First-principles data

Crystal	System	Theory	Remark	Initial-state O 1s binding-energy shift caused by the defect (one atom 1.0 Å from the defect's centre) [eV]	Initial-state O 1s binding-energy shift caused by the defect (one atom 2.2 Å from the defect's centre) [eV]	Initial-state O 1s binding-energy shift caused by the defect (one atom 2.4 Å from the defect's centre) [eV]	Initial-state O 1s binding-energy shift caused by the defect (one atom 2.5 Å from the defect's centre) [eV]	Initial-state Si 2p binding-energy shift caused by the defect (one atom 2.6 Å from the defect's centre) [eV]	Initial-state Hf 4f binding-energy shift caused by the defect (one atom 2.7 Å from the defect's centre, the lower in value of 2 sorts there) [eV]
monoclinic HfO₂(001)/amorphous SiO₂ stack	interstitial H (charge +1; 0.4 Å into the amorphous SiO2 from the interface; nearest its centre are H at 0.0 Å, O at 1.0 Å and O at 2.2 Å) in a stack	PBEsol on HSE06 geometries	atoms' shifts narrowly missed their lab check; one small model of the interface	1.77	0.59	0.50	0.39	0.44	0.70